Q: What does r2SCAN+U give for tetragonal NiO₆TeTi (P4₂nm, #102) (element: O)?
A: The E_f(V_O) at the surface is 1.07 eV.

Task: estimate the r2SCAN+U result for trigonal O₆Ti₂W (P3̄1m, #162).
Answer: E_f(V_O) at the surface 4.27 eV

Q: What does r2SCAN give for ZnV3O8 (Iba2)?
A: The E_f(V_O) at the surface is 4.11 eV.

Q: What does r2SCAN+U give for monoclinic GeNi₄O₈Ti (Cm, #8) (element: O)?
A: The E_f(V_O) at the surface is 3.26 eV.